Computed values

hydrogen-terminated silicon (111) with one Si-H bond per top-layer atom, etch step (*Si)3Si• + CH3Cl(g) → (*Si)3SiCl + CH3(g) (the dangling bond taking Cl from CH3Cl), 1.15 nm² slab model | RPBE//r2SCAN+rVV10 (remark: not checked against measurements) | energy of adsorption before reaction (negative = favourable): 0.14 eV | E(separated products) − E(separated reactants): -0.28 eV | ΔE (separated reactants → adsorbed products): -0.26 eV | energy required to desorb the volatile reaction product: -0.02 eV
α-cristobalite SiO₂(101) with a surface fluorine density of 4.9 nm⁻², etch step (*O)3SiF + ClF3(g) → (*O)2SiF2 + *OClF2 (ClF3 breaking the Si-O back bond), 1.63 nm² slab model | HSE06-D3(BJ)//r2SCAN+rVV10 with a ωB97M-V cluster correction (remark: not checked against measurements) | energy of adsorption before reaction (negative = favourable): -0.23 eV
bare Ge(001)-2×1 surface, reaction SiH3Cl(g) → SiH2Cl* + H* (dissociative adsorption) at neighbouring atoms of two dimers in one row (bare Ge and bare Ge), lateral cell area of 2.56 nm² | rev-vdW-DF2//r2SCAN+rVV10 (remark: not checked against measurements) | ΔE_ads before reaction (negative if bound): -0.33 eV | energy of the product relative to the separated reactants: -1.04 eV
amorphous HfO2 with 6.7 OH per nm², etch step HCl(g) → Cl (on 1 Hf) + H (on 1 O) (HCl splitting its H-Cl bond, starting over Hf and O), 1.19 nm² cell | r2SCAN+rVV10 (remark: not checked against measurements; one patch of a glass that a learned potential made) | adsorption energy of the reactant in the initial state, negative when bound: -0.45 eV | E(product) − E(separated reactants): -1.16 eV
β-Si₃N₄(0001), surface coverage 6.0 NH₂ nm⁻² and 6.0 NH nm⁻², reaction N-SiH2Cl* + H → N-SiHCl* + H2 (hydrogen abstraction by a radical; following N-H* + SiH2Cl2 → N-SiH2Cl* + HCl; the grafted Si is bonded to one NH of the surface), lateral cell area of 1.50 nm² | r2SCAN+rVV10 (remark: not checked against measurements) | ΔE_ads before reaction (negative if bound): -0.11 eV | energy of reaction between isolated reactants and isolated products: -0.65 eV | ΔE_rxn from the separated reactants to the adsorbed products, prior to desorption: -0.69 eV | energy cost of desorbing the gaseous product from the surface: 0.05 eV
clean (100) surface of TiN, reaction Ru(dmbd)(CO)3 → Ru(dmbd)(CO)2* + CO* (dissociative adsorption; dmbd = 2,3-dimethylbutadiene), lateral cell area of 1.16 nm² | r2SCAN+rVV10 (remark: not checked against measurements) | ΔE_ads before reaction (negative if bound): -1.79 eV
Si₀.₅Ge₀.₅(100)-(2×1) slab with every dimer atom bonded to a single H, etch step (*Ge)GeF3 + HF(g) → *GeH + GeF4(g) (HF breaking the last Ge-Ge back bond; once the site has reacted with 2 HF), A = 1.22 nm² per surface cell | ωB97M-V//r2SCAN+rVV10 (remark: not checked against measurements; one random arrangement of the alloy) | adsorption energy of the reactant in the initial state, negative when bound: -0.40 eV | E_rxn, isolated reactants to isolated products: 0.42 eV | ΔE_rxn (separated reactants → adsorbed products, before desorption): 0.08 eV | desorption energy of the gaseous reaction product: 0.35 eV
4H-SiC (0001) surface with the remaining sites H-covered, reaction C2H2(g) → C2H2* (addition to dangling bonds; one C atom bonds to the bare site) at a bare Si atom, Si-H at a neighbouring site, 0.98 nm² periodic surface cell | r2SCAN+rVV10 (remark: not checked against measurements) | ΔE_ads before reaction (negative if bound): -0.15 eV | energy of the product relative to the separated reactants: -1.33 eV
bare Ge(001)-2×1 surface, reaction AsH3(g) → AsH2* + H* (dissociative adsorption; AsH2 goes to the Ge atom and H to the Sn atom) at the two atoms of one dimer (bare Ge and bare Sn), lateral cell area of 2.56 nm² | r2SCAN+rVV10 (remark: not checked against measurements) | ΔE_ads before reaction (negative if bound): -0.87 eV | energy of the product relative to the separated reactants: -1.39 eV
amorphous Al₂O₃ film surface carrying 7.2 fluorine atoms per nm², ligand transfer F* + Hhfac → hfac* + HF, which hands hfac to a top Al atom (originally bonded to 2 O and 2 F), A = 1.11 nm² per surface cell | rev-vdW-DF2//r2SCAN+rVV10 (remark: not checked against measurements; one patch of a glass that a learned potential made; the surface is metastable, as it has a lower form) | adsorption energy of the reactant in the initial state, negative when bound: -1.19 eV | E_rxn, isolated reactants to isolated products: -0.23 eV | ΔE_rxn (separated reactants → adsorbed products, before desorption): -0.46 eV | desorption energy of the gaseous reaction product: 0.23 eV | overall reaction energy for the lowest-energy surface structure found, separated reactants to separated products: -0.45 eV
bare amorphous InGaZnO4, reaction Ta(NMe2)5 → Ta(NMe2)4* + NMe2* (dissociative adsorption), lateral cell area of 1.16 nm² | r2SCAN+rVV10 (remark: not checked against measurements; one patch of a glass that a learned potential made) | ΔE_ads before reaction (negative if bound): -2.94 eV
otherwise H-terminated diamond (111) surface, reaction H(g) + CH3* → CH2* + H2(g) (abstraction by a radical) at a surface C atom, C-H at a neighbouring site, 0.88 nm² periodic surface cell | HSE06-D3(BJ)//r2SCAN+rVV10 with a ωB97M-V cluster correction (remark: not checked against measurements) | ΔE_ads before reaction (negative if bound): 0.00 eV | energy of reaction between isolated reactants and isolated products: -0.15 eV | ΔE_rxn from the separated reactants to the adsorbed products, prior to desorption: -0.20 eV | energy cost of desorbing the gaseous product from the surface: 0.05 eV